DFT results

CdGeSe2 (P4/mmm, tetragonal)
functional: DFT-PBEsol
volume: 21.9 Å³ per atom